First-principles data

Al₂O₃ on arsenic-terminated (001) GaAs, As atom (bonded to 1 As at 2.48 Å, 2 Ga at 2.49 to 2.57 Å and 1 Al at 2.72 Å; 2.5 Å from the defect's centre; 0.9 Å into the GaAs from the interface) at an As dangling bond (backed by two Ga and one Al) (charge +1; 1.0 Å into the GaAs from the interface) in a stack by PBEsol ΔSCF on HSE06 geometries (remark: atoms' shifts narrowly missed their lab check; one small model of the interface) → As 3d XPS chemical shift relative to the average binding energy inside defect-free GaAs 0.43 eV, arsenic 3d chemical shift excluding final-state screening, referred to the average photoemission line inside the GaAs without the defect 0.47 eV, final-state contribution to the As 3d binding-energy shift relative to the mean line inside defect-free GaAs -0.04 eV
non-crystalline Ta₂O₅ carrying 4.7 OH per nm² of surface, Ta atom (in C8H20N2OTa; bonded to 2 N and O, and to O of the surface) of the adsorbed product of the step O-Ta(NtBu)(NEt2)2* + H2O → O-Ta(NtBu)(NEt2)(OH)* + HNEt2 (earlier: Ta(NtBu)(NEt2)3 binds at O-H and loses NEt2 as HNEt2), surface concentration Γ = 0.79 nm⁻² by PBEsol ΔSCF on r²SCAN+rVV10 geometries (remark: not checked against measurements; one small patch, and a learned potential made the glass; the surface is metastable, as it has a lower form; the product may have lower forms; less sure for a transition metal in a compound) → core-level Ta 4f7/2 binding-energy shift (relative to Ta bonded to 4 N in gaseous Ta(NtBu)(NEt2)3) 0.64 eV
FE Hf₀.₅Zr₀.₅O₂ (orthorhombic, Pca21, (001) orientation) contacted on both sides by ZrN(001) electrodes shorted together, 8 cation planes thick, ordered alloy, rock-salt ZrN strained to fit the film, abrupt single-domain model, polarization counted from cubic fluorite, polarized from bottom to top, with one O moved from the film's outermost layer into the electrode at the bottom interface, one per 53 Å², neutral cell by PBEsol on r²SCAN+rVV10 geometries (remark: the same calculation in r2SCAN+rVV10 missed its lab check; the defect may be spread over several sites; includes a slide or shear of the stack; includes the electrode's rearranging) → energy to remove that O from the film and insert it into the electrode 3.30 eV
the gas-phase abstraction Pt(CH3)3Cp + NH2 → Pt(CH2)(CH3)2Cp + NH3 by PW6B95-D3(BJ)//ωB97X-D3(BJ) (remark: the same calculation in ωB97M-V missed its lab check on activation energies) → enthalpic barrier at 298 K from infinitely separated reactants along the doublet reaction path 14.1 kJ mol⁻¹